DFT results

Pt-for-Ni substitution in amorphous Ni60Nb40, unweighted average over sites by r²SCAN (remark: not checked against measurements; a learned potential made the glass; only 2 sites gave a value; sites were chosen for an easy hop of the host's atom) => binding energy to a neighbouring Ni vacancy (positive if they attract) 0.21 eV, barrier to hop into a neighbouring Ni vacancy 0.38 eV